Simulation summary

Compound; Space group; System; Theory; Remark; Result
a free-standing (100) film of 3 cation layers cut from polar orthorhombic (Pmn21) HfO2; -; indexed on a 3.4 × 5.1 × 3.8 Å cell, bare; PBEsol on r²SCAN+rVV10 geometries; "not checked against measurements; it may have no barrier to the lower form; only metastable"; "γ_surf (mean of both faces) 2.02 J/m2; ΔE vs. bulk monoclinic (P21/c) 1747.2 meV per cation; abs(E_vac(top face) − E_vac(bottom face)) 0.00 eV"
a free-standing (0001) film of 12 cation layers cut from layered hexagonal (P63/mmc) AlN; -; indexed on a 3.3 × 3.3 × 4.1 Å cell, bare; LDA on r²SCAN+rVV10 geometries; not checked against measurements; "γ_surf (mean of both faces) 1.11 J/m2; excess energy over wurtzite bulk (P63mc) 286.0 meV per cation; energy of the crystal that it was cut from relative to the bulk wurtzite (P63mc) phase 177.8 meV per cation; abs(E_vac(top face) − E_vac(bottom face)) 0.00 eV"
free-standing (0001)-cut membrane of corundum-structured Al2O3 (R-3c) comprising 8 cationic layers; -; indexing cell 4.8 Å × 4.8 Å × 13.0 Å, H2O uptake of 3 per 20 Å² per side; PBEsol on r²SCAN+rVV10 geometries; the same calculation in r2SCAN+rVV10 missed its lab check; "γ_surf (mean of both faces, relative to the crystal and free H2O at 0 K) -0.73 J/m2; adsorption energy per H2O relative to the bare film (negative if favorable) -1.048 eV"
vacuum-separated Hf0.5Zr0.5O2 (-101) slab containing 12 cation layers and constructed from the monoclinic structure (space group P21/c); -; Hf/Zr/Hf/Zr plane sequence, bare faces; LDA on r²SCAN+rVV10 geometries; not checked against measurements; "γ_surf (mean of both faces) 1.63 J/m2; ΔE vs. bulk monoclinic (P21/c) 296.6 meV per cation; abs(E_vac(top face) − E_vac(bottom face)) 0.01 eV"
unsupported 6-cation-layer (011) slab cleaved from ferroelectric o-ZrO2 (Pca21); -; c-axis polarization, per 38 Å² cell: 1 extra OH⁻ on the positive side, 1 extra H⁺ on the negative side; one-shot HSE06 on r²SCAN+rVV10 orbitals and geometries; not checked against measurements; "γ_surf (mean of both faces, relative to the crystal and free H2O at 0 K) 1.05 J/m2; E_form from bulk monoclinic P21/c and free molecular H2O at 0 K 476.6 meV per cation; relative energy of the parent bulk polymorph, referenced to bulk monoclinic P21/c 62.4 meV per cation"
PdAl; P213; (201) surface, outer planes as cut: Pd/Al/Al/Al at depths of 0.0/0.2/0.5/0.9 Å; optB88-vdW//rev-vdW-DF2; not checked against measurements; γ_surf (at mid-range chemical potentials) 1.77 J/m2
Rh2Si(101) surface; Pnma, no. 62; outer planes as cut: Rh/Rh/Rh/Si at depths of 0.0/0.2/0.4/0.7 Å, number 1 by rising energy of 2 such terminations, which differ deeper down, axes: 5.5 × 3.9 × 7.4 Å; rev-vdW-DF2; not checked against measurements; "γ_surf (at mid-range chemical potentials) 2.74 J/m2; γ_surf (Si-poor limit) 2.63 J/m2; γ_surf (Si-rich limit) 2.84 J/m2"
a free-standing (100) film of 6 cation layers cut from rutile (P42/mnm) SnO2; -; at -2% biaxial strain, bare; HSE06 on r²SCAN+rVV10 geometries; not checked against measurements; "γ_surf (mean of both faces, relative to the equally strained crystal) 1.29 J/m2; energy relative to the bulk rutile (P42/mnm) phase without strain 416.1 meV per cation; energy of the equally strained crystal that it was cut from relative to the bulk rutile (P42/mnm) phase without strain 23.8 meV per cation; abs(E_vac(top face) − E_vac(bottom face)) 0.00 eV"
Al3Sc; -; (221) surface, L12 structure, unreconstructed, vicinal to (111), second lowest-energy edge termination in PBEsol at midway chemical potentials, whose least coordinated atom is Al with 7 neighbours, with 0.33 fewer Sc atoms per period than the crystal and its terraces would have; LDA on rescaled PBEsol geometries; not checked against measurements; γ_surf (chemical potentials midway between the pure elements' limits) 1.63 J/m2
freestanding anatase-phase (I41/amd) TiO2 nanosheet with (101) faces and 2 cation layers; -; zero adsorbate coverage; HSE06 on r²SCAN+rVV10 geometries; not checked against measurements; "γ_surf (mean of both faces) 0.52 J/m2; abs(E_vac(top face) − E_vac(bottom face)) 0.00 eV"
Al; Fm-3m; (11 -1 1) surface, unreconstructed, vicinal to (100); LDA on rescaled PBEsol geometries; not checked against measurements; γ_surf 1.14 J/m2
free-standing α-PbO2-type (Pbcn) GeO2(100) slab with 4 cation layers; -; bare slab, Miller indices for a 4.3 × 5.3 × 4.8 Å cell; r²SCAN on r²SCAN+rVV10 geometries; not checked against measurements; "γ_surf (mean of both faces) 1.81 J/m2; E − E_bulk(rutile, P42/mnm) 827.5 meV per cation; E_rel of the parent bulk (ref. bulk rutile, P42/mnm) 108.8 meV per cation; abs(E_vac(top face) − E_vac(bottom face)) 0.00 eV"